DFT results

At the PET-OMat-S (machine-learned potential) level, NiPtF2 in R-3m shows an elastic constant C44 of 2.19 GPa and a VRH Poisson's ratio of 0.284.